When Mo3WSeS7 in Cm, #8 is calculated with HISS+SOC (remark: doubtful: it includes the strain energy of another functional's geometry), the excess enthalpy over a mechanical mixture of Imm2 Mo3WS8 and Imm2 Mo3WSe8 is -0.482 meV atom⁻¹.